Calculated properties

Q: What does vdW-DF-C09 give for the (001) surface of SrMg4Ag2 (P42/mnm) (6.8 Å film) (remark: doubtful)?
A: The density of electronic states g(E) within roughly 0.2 eV on either side of the Fermi level is 0.502 states/eV per atom.

Task: estimate the optB88-vdW result for a sheet of Ta2CSb2 (R-3m) (3-layer).
Answer: density of electronic states g(E) within roughly 0.2 eV on either side of the Fermi level 0.425 states/eV per atom

Q: What does rVV10 give for Sn2TaSe6 (C2/m)?
A: The density of electronic states g(E) within roughly 0.2 eV on either side of the Fermi level is 0.269 states/eV per atom, the modulus of rigidity (Hill average) is 15.44 GPa, the isotropic Young's modulus in the Voigt–Reuss–Hill (VRH) scheme is 40.03 GPa and the Poisson's ratio (Voigt–Reuss–Hill average) is 0.297.

Task: estimate the DFT-HSE06 result for a (101) slab of In8Au (I4/mmm) (8.2 Å thick film) (remark: doubtful).
Answer: density of electronic states g(E) within roughly 0.2 eV on either side of the Fermi level 0.297 states/eV per atom

Q: What does BLYP give for a (100) slab of Sn3Ir2 (C2/c) (9.9 Å thick film)?
A: The density of electronic states g(E) within roughly 0.2 eV on either side of the Fermi level is 0.483 states/eV per atom.

Q: What does DFT-PBEsol give for a (001) slab of Ag2Pd (Pnma) (13.6 Å thick film)?
A: The density of electronic states g(E) within roughly 0.2 eV on either side of the Fermi level is 0.350 states/eV per atom.

Task: estimate the HISS result for the (100) surface of MnCo5Ga2 (I4/mmm) (8.0 Å film).
Answer: density of electronic states g(E) within roughly 0.2 eV on either side of the Fermi level 0.236 states/eV per atom, spin polarization ratio near the Fermi energy 15.68 % and largest local magnetic moment (spin contribution) 4.210 μB

Q: What does DFT-HSE06 give for a (100) film of Pd2BaSb2 (about 7 Å thick, with nickel in place of the outermost palladium)?
A: The density of electronic states g(E) within roughly 0.2 eV on either side of the Fermi level is 0.466 states/eV per atom.

Q: What does DFT (LDA) give for a (111) film of Al3Dy (about 7 Å thick, with lanthanum in place of the outermost dysprosium)?
A: The density of electronic states g(E) within roughly 0.2 eV on either side of the Fermi level is 1.602 states/eV per atom and the largest local magnetic moment (spin contribution) is 4.755 μB.

Q: What does HISS give for ZnNiRuSc (F-43m)?
A: The density of electronic states g(E) within roughly 0.2 eV on either side of the Fermi level is 0.370 states/eV per atom and the ⟨v_F⟩ is 7.458 10⁵ m/s.

Task: estimate the DFT-HSE06 result for NiPd3Co2 (P3m1).
Answer: density of electronic states g(E) within roughly 0.2 eV on either side of the Fermi level 0.473 states/eV per atom, spin polarization ratio near the Fermi energy -40.39 % and largest local magnetic moment (spin contribution) 2.303 μB

Task: estimate the HSEsol result for a (101) film of PdNb (approximately 9 Å thick, {111} in cubic notation).
Answer: density of electronic states g(E) within roughly 0.2 eV on either side of the Fermi level 0.644 states/eV per atom

Task: estimate the DFT-HSE06 result for a (110) slab of Pd2Cr3 (I4/mmm) (7.8 Å thick film).
Answer: density of electronic states g(E) within roughly 0.2 eV on either side of the Fermi level 0.634 states/eV per atom

Q: What does r2SCAN+SOC give for a (001) slab of GaRh6Sc5 (Immm) (20.0 Å thick film)?
A: The density of electronic states g(E) within roughly 0.2 eV on either side of the Fermi level is 0.461 states/eV per atom.

Task: estimate the vdW-DF-cx result for a (11-20) film of TaTiSi2 (about 7 Å thick ({110} on the underlying cubic axes), with Al for the outermost Si).
Answer: density of electronic states g(E) within roughly 0.2 eV on either side of the Fermi level 0.917 states/eV per atom

Q: What does SCAN+rVV10 give for a (10-10) slab of Pd6Sb2P (P-62m) (12.0 Å thick film)?
A: The density of electronic states g(E) within roughly 0.2 eV on either side of the Fermi level is 0.444 states/eV per atom.

Q: What does r2SCAN+SOC give for a (10-10) slab of 211 MAX phase AlTa2C (5.3 Å thick film) (remark: doubtful)?
A: The density of electronic states g(E) within roughly 0.2 eV on either side of the Fermi level is 0.439 states/eV per atom.

Q: What does r2SCAN+SOC give for InIr4Y5 (P4/mmm) (remark: doubtful)?
A: The density of electronic states g(E) within roughly 0.2 eV on either side of the Fermi level is 0.392 states/eV per atom.

Q: What does DFT-PBEsol give for the (100) surface of NiAg2Cu4 (I4mm) (4.1 Å film) (remark: doubtful)?
A: The density of electronic states g(E) within roughly 0.2 eV on either side of the Fermi level is 0.584 states/eV per atom and the spin polarization ratio near the Fermi energy is -32.81 %.

Task: estimate the DFT-PBEsol result for GaCu4Pt (P-3m1).
Answer: density of electronic states g(E) within roughly 0.2 eV on either side of the Fermi level 0.335 states/eV per atom

Q: What does AM05 give for a (001) slab of La4CaN4 (I4/m) (5.3 Å thick film)?
A: The density of electronic states g(E) within roughly 0.2 eV on either side of the Fermi level is 0.455 states/eV per atom.

Q: What does DFT-PBEsol give for a (110) film of CuNi2Sb (about 10 Å thick, with silver in place of the outermost copper)?
A: The density of electronic states g(E) within roughly 0.2 eV on either side of the Fermi level is 0.623 states/eV per atom.

Task: estimate the DFT-r2SCAN result for a (11-20) slab of PdSrP (P6_3/mmc) (8.2 Å thick film).
Answer: density of electronic states g(E) within roughly 0.2 eV on either side of the Fermi level 0.622 states/eV per atom

Task: estimate the DFT-r2SCAN result for a (100) slab of Sn2Co4ScGe4 (I-42m) (9.7 Å thick film).
Answer: density of electronic states g(E) within roughly 0.2 eV on either side of the Fermi level 0.550 states/eV per atom

Q: What does DFT-HSE06 give for the (110) surface of RuRh2Ga3 (P4/mmm) (8.5 Å film)?
A: The density of electronic states g(E) within roughly 0.2 eV on either side of the Fermi level is 0.323 states/eV per atom.

Task: estimate the DFT-r2SCAN result for a (110) film of Al3Rh2Nb (film thickness ~8 Å, plane indexed on the ordered lattice, Ag replacing the outermost Al atoms).
Answer: density of electronic states g(E) within roughly 0.2 eV on either side of the Fermi level 0.634 states/eV per atom

Task: estimate the DFT-r2SCAN result for a (11-20) slab of InTi2S (R3m) (8.4 Å thick film).
Answer: density of electronic states g(E) within roughly 0.2 eV on either side of the Fermi level 0.784 states/eV per atom

Q: What does vdW-DF-C09 give for the (11-20) surface of Ru2IrCo4 (R3m) (3.9 Å film)?
A: The density of electronic states g(E) within roughly 0.2 eV on either side of the Fermi level is 1.765 states/eV per atom, the spin polarization ratio near the Fermi energy is -29.42 % and the largest local magnetic moment (spin contribution) is 1.754 μB.

Q: What does DFT-HSE06 give for a (110) slab of Cu2PdPt (Fm-3m) (10.5 Å thick film)?
A: The density of electronic states g(E) within roughly 0.2 eV on either side of the Fermi level is 0.660 states/eV per atom.

Q: What does HISS give for a (0001) film of Zn6AgAu8 (~11 Å thick, indexed on the ordered crystal's axes)?
A: The density of electronic states g(E) within roughly 0.2 eV on either side of the Fermi level is 0.244 states/eV per atom.

Q: What does DFT-PBEsol give for the (11-20) surface of TiBiSe2 (P-6m2) (5.2 Å film)?
A: The density of electronic states g(E) within roughly 0.2 eV on either side of the Fermi level is 0.348 states/eV per atom and the largest local magnetic moment (spin contribution) is 0.000 μB.

Task: estimate the DFT-r2SCAN result for the (100) surface of Ti2Au3 (P4/nmm) (11.8 Å film).
Answer: density of electronic states g(E) within roughly 0.2 eV on either side of the Fermi level 0.642 states/eV per atom, spin polarization ratio near the Fermi energy 9.29 % and largest local magnetic moment (spin contribution) 1.243 μB